At the ωB97M-V/SMD//B3LYP-D4 level, the first transition state in the aqueous cleavage of the Si-C bond of SiF3-C2H5 (a cluster model of a low-k film, as made or after a plasma) by HF2⁻ (3 further explicit waters, etchant at 1 mol/L, associative path; at this point: Si-F forms) shows a Si-C WBO (bond to leaving group) of 0.81, an IAO partial charge of the central Si of 1.97 e, a partial charge on the leaving carbon from intrinsic atomic orbital analysis of -0.74 e and a WBI(Si–F, forming) of 0.16.
According to ωB97M-V/SMD//B3LYP-D4, the intermediate in the aqueous oxidation of the Si-C bond of Si(OH)2F-CH3 (a cluster model of a low-k organosilicate) by H2SO5 (3 further explicit waters, etchant at 1 mol/L, its parts already together, multistep oxidation; at this point: adduct) has a Si-C WBO (bond to leaving group) of 0.79, an IAO partial charge of the central Si of 1.85 e and a partial charge on the leaving carbon from intrinsic atomic orbital analysis of -0.93 e.
At the ωB97M-V/SMD//B3LYP-D4 level, the second intermediate in the aqueous cleavage of the Si-C bond of Si(OH)2F-CH2SiH3 (a cluster model of SiC or SiCO) by NH2O⁻ (3 further explicit waters, etchant at 1 mol/L, associative path; at this point: adduct) shows a Si-C WBO (bond to leaving group) of 0.66, an IAO partial charge of the central Si of 1.75 e and a partial charge on the leaving carbon from intrinsic atomic orbital analysis of -1.10 e.
According to ωB97M-V/SMD//B3LYP-D4, the first transition state in the aqueous cleavage of the Si-C bond of Si(OH)-CH2 at a corner of the cage Si4(CH2)6, whose other corners bear H (a cluster model of SiC) by acid hydrolysis with H3O⁺ (3 further explicit waters, etchant at 1 mol/L, dissociative path; at this point: Si-C breaks and 3 H transfers) has a Si-C WBO (bond to leaving group) of 0.46, an IAO partial charge of the central Si of 1.64 e and a partial charge on the leaving carbon from intrinsic atomic orbital analysis of -1.09 e.